First-principles data

Mg$_{2}$SnSiAs$_{4}$ (I$\bar{4}$); HSE06 with spin-orbit coupling; excess of the least direct gap over the band gap by HSE06 with spin-orbit coupling: 0.00 eV; narrowing of HSE06's band gap by spin-orbit coupling: 0.08 eV
Rb2CuTaSe4 (Fddd); HSE06 with spin-orbit coupling; excess of the least direct gap over the band gap by HSE06 with spin-orbit coupling: 0.17 eV; narrowing of HSE06's band gap by spin-orbit coupling: 0.06 eV
Ag2HgGeO4 (Fmm2); HSE06 with spin-orbit coupling; excess of the least direct gap over the band gap by HSE06 with spin-orbit coupling: 0.10 eV; narrowing of HSE06's band gap by spin-orbit coupling: 0.07 eV